{"compound": "CdCoF₄", "space_group": "Cmmm, orthorhombic", "system": "(010) face, thickness t = 3.5 Å", "method": "RPBE", "net magnetic moment μ [μB per atom]": 0.50}
{"compound": "Ga2AlNAs2", "space_group": "Imm2", "method": "DFT (PBEsol)", "volume [Å³ per atom]": 18.0}
{"compound": "MnVO₄", "space_group": "Cmmm, orthorhombic", "system": "(100) face, thickness t = 12.6 Å", "method": "DFT (PBEsol)", "work function Φ [eV]": 6.27}
{"compound": "FeNiB₂", "space_group": "Pmn2₁, orthorhombic", "system": "(010) face, thickness t = 10.2 Å", "method": "r2SCAN meta-GGA", "remark": "doubtful: it includes the strain energy of another functional's geometry", "surface energy γ [J/m²]": 2.63}
{"compound": "B2 FeAl", "system": "(110) face, thickness t = 8.1 Å", "method": "DFT (PBE)", "mean density of states in a window of roughly ±0.2 eV centred on E_F [states/eV per atom]": 0.950, "spin polarisation in the vicinity of the Fermi level [%]": -56.36, "maximum atom-resolved spin moment [μB]": 2.100}
{"compound": "ordered W₀.₂₅Mo₀.₇₅", "space_group": "R3̄m, rhombohedral", "system": "(0001) face, thickness t = 3.7 Å", "method": "DFT (PBEsol)", "mean density of states in a window of roughly ±0.2 eV centred on E_F [states/eV per atom]": 1.473}
{"compound": "CoNiSi₄", "space_group": "R3̄m, rhombohedral", "system": "(112̄0) face, thickness t = 3.8 Å", "method": "DFT (PBEsol)", "surface energy γ [J/m²]": 1.75}
{"compound": "ordered W₀.₇₅Mo₀.₂₅Se₂", "space_group": "Imm2, orthorhombic", "system": "V_Se[0] center (site 4 of 4), supercell size: 24 atoms, reference: pure elements", "method": "PET-OMAD-S (machine-learned potential)", "remark": "doubtful: it includes the strain energy of another functional's geometry", "ΔE_f [eV]": 3.32}